Crystal; Space group; Case; Method; Remark; Result
Ga8P6AsSb; Amm2; Ga_P^× center (site 3 of 3), vs. pure elements, 32 atoms/cell; HSE; doubtful: it includes the strain energy of another functional's geometry; defect formation enthalpy ΔH_f 2.52 eV
MgRhZn; -; (001)-oriented film, thickness: approx. 14 Å, indexing: ordered cell, substitution: Ag for outermost Mg; rev-vdW-DF2; -; electron work function 5.16 eV
Sn3Ge2Si2; P1; V_Sn^× center (next to 1 Ge and 3 Sn), vs. pure elements, 28 atoms/cell; GGA-PBEsol; -; defect formation enthalpy ΔH_f 1.19 eV
LaCoIn5; P4/mmm; Zr_La center, sublattice concentration 1/4; HSE; -; substitution energy 1.21 eV